cubic Laves phase Au2Na, at 2.5 GPa / PW91 / electronic DOS in a window of about ±0.2 eV centered on the Fermi energy 0.232 states/eV per atom / shear modulus (VRH average) 36.47 GPa / Hill Young's modulus EH 97.10 GPa / single-crystal elastic constant C11 130.8 GPa / single-crystal elastic constant C12 78.56 GPa / single-crystal elastic constant C44 45.59 GPa
Nb2LiNaO6 [R3], biaxial ε∥ = -3.6%, (0001) plane / GLLB-SC (remark: doubtful) / effective mass of electrons 1.53 m_e
TiSi3O8 [R3m] / revPBE / calculated Eg 4.12 eV
NiCoGeSi [Pmn21] / SevenNet-0 (machine-learned potential) / shear modulus (VRH average) 40.45 GPa / Hill Young's modulus EH 112.0 GPa / ν (Hill average) 0.385 / isotropic aggregate VP 5.482 km s⁻¹ / transverse acoustic velocity vT in polycrystalline form 2.371 km s⁻¹ / θD from the mean sound velocity 342.7 K
Sc2Ge2S5 [P-3m1] / DFT (LDA) / effective mass of electrons 0.36 m_e
B1 RbF, biaxial ε∥ = -1%, (110) plane / PET-MAD-S 1.6 (machine-learned potential) / lowest ω_opt(Γ) (< 0 if imaginary) 156.7 1/cm
Mo2W2S3Se5 [Pm], biaxial ε∥ = +2.4%, (001) plane / GFN1-xTB (tight binding) / harmonic mean of the directional hole effective masses 0.950 m_e / E_strained − E_unstrained 11.87 meV atom⁻¹ / mean in-plane stress σ∥ (positive = tensile) 4.150 GPa
ZnCdSn2O6 [R3], +3.6% uniaxial strain along [0001] / HSE06@PBE / calculated Eg 2.63 eV
MoZrLi2O6 [R3], at 7.5 GPa / DFT-PBE (remark: doubtful) / harmonic mean of the directional hole effective masses 2.050 m_e
MoZrHf2Si4 [Pmmm] / TPSS (remark: doubtful: it includes the strain energy of another functional's geometry) / formation energy from the elements -0.40 eV atom⁻¹
Cu2Ga2HfSnO8 [Imm2] / WC / net magnetization 0.03 μB per atom
In3Ag [I4/mmm] / r2SCAN+rVV10 (remark: doubtful: it includes the strain energy of another functional's geometry) / formation energy from the elements 0.05 eV atom⁻¹